First-principles data

We ran DFT-HSE06 on B20 CoSi (space group P2$_1$3, #198) (+3% axial strain along [111] at fixed cross-section) and found that its energy relative to the unstrained cell is 10.74 meV/atom and its uniaxial stress, positive in tension is 11.10 GPa.
When Ba$_2$Y$_2$LiAg$_3$ (space group I4mm, #107) (-1% [001] uniaxial strain) is calculated with MACE-MPA-0 (machine-learned potential), the energy relative to the unstrained cell is 0.420 meV/atom and the uniaxial stress, positive in tension is -0.466 GPa.
When InAl3P2Sb2 (space group R3m) (+0.5% biaxial strain in the (0001) plane) is calculated with PET-OMat-S (machine-learned potential), the energy relative to the unstrained cell is 0.527 meV/atom and the mean in-plane stress, positive in tension is 0.614 GPa.
When Sr3CaBr8 (space group I4/mmm) (-1.5% uniaxial strain along [001]) is calculated with DFT-PBEsol, the energy relative to the unstrained cell is 1.403 meV/atom and the uniaxial stress, positive in tension is -0.957 GPa.
We ran DFT-r2SCAN on rhombohedral Al$_4$C$_3$ (space group R-3m, #166) (-2.4% [11-20] uniaxial strain) and found that its energy relative to the unstrained cell is 6.617 meV/atom and its uniaxial stress, positive in tension is -7.789 GPa.
We ran DFT-r2SCAN on w-BN (space group P6$_3$mc, #186) (+2.4% [1-100] uniaxial strain) and found that its energy relative to the unstrained cell is 9.360 meV/atom and its uniaxial stress, positive in tension is 21.44 GPa.
When MgWS$_4$ (space group P2/c, #13) (biaxial ε$_∥$ = -1.5%, (100) plane) is calculated with PET-MAD-S 1.6 (machine-learned potential), the energy relative to the unstrained cell is 3.414 meV/atom and the mean in-plane stress, positive in tension is -1.878 GPa.
We ran DFT-PBEsol on CsPdBr$_3$ (space group C2/m, #12) (biaxial ε$_∥$ = +1.5%, (100) plane) and found that its energy relative to the unstrained cell is 0.582 meV/atom and its mean in-plane stress, positive in tension is 0.164 GPa.
We ran DFT-r2SCAN on SrIr$_2$O$_6$ (space group P-31m, #162) (+5.4% [11-20]/[1-100] shear strain) (remark: doubtful) and found that its energy relative to the unstrained cell is 5.141 meV/atom and its shear stress is 2.189 GPa.
We ran DFT-PBEsol on MgTe (space group F-43m, #216) (biaxial ε$_∥$ = +0.8%, (001) plane) and found that its energy relative to the unstrained cell is 0.437 meV/atom and its mean in-plane stress, positive in tension is 0.260 GPa.
We ran DFT-r2SCAN on ScTaO$_4$ (space group C2/c, #15) (biaxial ε$_∥$ = -1.2%, (001) plane) and found that its energy relative to the unstrained cell is 2.659 meV/atom and its mean in-plane stress, positive in tension is -3.300 GPa.
When zinc-blende GaSb (space group F-43m, #216) (biaxial ε$_∥$ = +1.2%, (111) plane) is calculated with r2SCAN+rVV10, the energy relative to the unstrained cell is 3.033 meV/atom and the mean in-plane stress, positive in tension is 1.391 GPa.
We ran EAM (force field) on TaPt (space group Cmcm, #63) ((010)-plane biaxial strain: +3%, cell clamped out of plane) and found that its energy relative to the unstrained cell is 34.81 meV/atom and its mean in-plane stress, positive in tension is 10.05 GPa.
When GaB$_4$As$_3$PSb (space group P1, #1) (-1.6% [100] uniaxial strain) is calculated with DFT-r2SCAN, the energy relative to the unstrained cell is 2.487 meV/atom and the uniaxial stress, positive in tension is -3.169 GPa.
We ran WC on Ba$_2$InO$_3$F (space group P4/nmm, #129) ((001)-plane biaxial strain: +2%, cell clamped out of plane) and found that its energy relative to the unstrained cell is 9.248 meV/atom and its mean in-plane stress, positive in tension is 4.142 GPa.
We ran DFT-r2SCAN on Ruddlesden–Popper Sr$_4$Ti$_3$O$_{10}$ (biaxial ε$_∥$ = -1%, (001) plane) and found that its energy relative to the unstrained cell is 2.723 meV/atom and its mean in-plane stress, positive in tension is -3.531 GPa.